Compound & Symmetry & Case & Method & Remark & Result \\
\hline
GeSiC3 & R-3m & P(Si) defect, 1-in-8 replacement & PBEsol & - & average DOS within approximately ±0.4 eV of the Fermi level 0.080 states/eV per atom \\
MoSiC2 & R3m & neutral V(Si) defect, supercell of 28 atoms & PBEsol & doubtful: the average over energy may be far from the value at the Fermi level itself, and can even change the other way & average DOS within approximately ±0.4 eV of the Fermi level 0.408 states/eV per atom \\
Ni2Ru5 & R-3m & (11-20)-oriented surface, slab thickness = 5.3 Å & r2SCAN & - & electron work function 4.56 eV \\
Ga6As5Sb & Pmm2 & neutral V(As) defect (site 2 of 3), supercell of 24 atoms & HSE06 & doubtful & total spin moment m_s of the cell 0.500 μB; highest spin moment of any atom 0.077 μB \\